First-principles data

| formula | symmetry | system | theory | carbon-13 contact hyperfine coupling [MHz] | axial component b of the carbon-13 hyperfine tensor (A∥ = a + 2b) [MHz] | Voronoi spin population of the atom [electrons] | integrated p spin density inside the atomic PAW sphere [electrons] |
|---|---|---|---|---|---|---|---|
| carbon (C) | #227 | technetium substitutional, charge +1, spin 1, about Td symmetry, nucleus: C with 4 C at 1.52 to 1.55 Å, 3.93 Å from the atom with the most spin, mean of 12 alike | DFT-HSE06 | 1.10 | 0.45 | 0.003 | 0.002 |